Simulation summary

With PBEsol, we obtain for randomly distributed substitutional Pt on Ir sites in Ir in Fm-3m (N_defects/N_sites = 5.8/100) a typical distance from Pt to the nearest Pt of 3.47 Å, a typical distance from Pt to the nearest Ir of 2.72 Å and a typical distance from Ir to the nearest Ir of 2.69 Å.